At the r2SCAN+rVV10 level, the band of the torsion of OH bonded to Hf (one mode per cell) at the reacting site after the step Hf-O-H* + HfCl4 → Hf-O-HfCl3* + HCl (earlier: HfCl4 binds at O-H and loses Cl as HCl, then H2O replaces the grafted group's Cl with OH, releasing HCl (three times)) on alpha-cristobalite SiO2 (101) surface carrying 4.9 × 10¹⁴ single silanols/cm² (1.6 nm² supercell) (remark: such values missed their lab check in r2SCAN+rVV10; the product may have lower forms; less sure, as it couples to atoms that were held) shows a harmonic wavenumber of 350 cm-1.

According to DFT-PBEsol, the band of the bend of SiH bonded to three Si (2 modes per cell) at the reacting site before the step Si-H* + HfCl4 → Si-Cl* + HfHCl3 on dimerized Si(100) slab (2×1 reconstruction, one terminal H per dimer atom) (1.2 nm² supercell) has a harmonic wavenumber (intensity-weighted mean) of 582 cm-1.